Simulation summary

| Compound | Case | Theory | Length of the newly formed Ge-Cl bond in the product [Å] | Length of the newly formed Ge-H bond in the product [Å] |
|---|---|---|---|---|
| (111) surface of germanium with one H atop every top-layer Ge atom | etch step (*Ge)3Ge(NH2) + HCl(g) → (*Ge)2GeCl(NH2) + *GeH (HCl breaking the Ge-Ge back bond), in-plane supercell area: 1.25 nm2 | r²SCAN+rVV10 | 2.23 | 1.53 |